DFT results

r²SCAN+rVV10 run on a single Pt adatom on monolayer WS2 under 3% of biaxial tension finished: nearest-neighbour distance to S at the saddle point for the most facile hop = 2.11 Å, height above the topmost atom of the clean surface at the saddle point of the lowest-barrier hop = 1.74 Å, Bader charge at the saddle point for the most favorable hop = -0.03 e, absolute Hirshfeld spin moment of the adatom at the saddle point of the easiest hop = 0.00 μ_B
r²SCAN+rVV10 run on single B atom adsorbed on monolayer 1T-HfS2 (remark: may depend on the cell and k-mesh) finished: shortest distance to an S atom at the most stable adsorption site = 1.91 Å, height above the topmost atom of the clean surface at the most stable adsorption site = -0.12 Å, atoms-in-molecules (AIM) charge at the lowest-energy site = 0.86 e, magnitude of the adatom's Hirshfeld magnetic moment (spin only) at the lowest-energy site = 0.00 μ_B